Q: What does RPBE//rev-vdW-DF2 give for the reaction CH3CHO* → CH3CO* + H* on Pt(111) (remark: the reactant is unbound in this method, so this means little)?
A: The Ea from the adsorbed reactant is 0.01 eV.